DFT results

CuInTe2 (I-42d), Mn substituting for In, 10% Mn by DFT (PBEsol) (remark: doubtful: the moment doesn't fit the electron count, so bands are partly filled on this k-mesh) → net magnetic moment of the simulation cell (spin only) 4.25 Bohr magnetons, max. atomic spin moment ms 4.052 Bohr magnetons
CdCs3Br5 (I4/mcm, no. 140), neutral Cs vacancy (V_Cs) (10-fold site), 36-atom cell by DFT (r2SCAN) → net magnetic moment of the simulation cell (spin only) 1 Bohr magnetons, max. atomic spin moment ms 0.198 Bohr magnetons
Lu2CaO4 (Fd-3m, no. 227), neutral antisite Ca on the Lu sublattice (Ca_Lu), 28-atom cell by DFT (PBEsol) → net magnetic moment of the simulation cell (spin only) 0.997 Bohr magnetons, max. atomic spin moment ms 0.081 Bohr magnetons
BeNaAs (P6_3/mmc, no. 194), neutral As vacancy (V_As), 54-atom cell by vdW-DF2 → net magnetic moment of the simulation cell (spin only) 0.975 Bohr magnetons, max. atomic spin moment ms 0.038 Bohr magnetons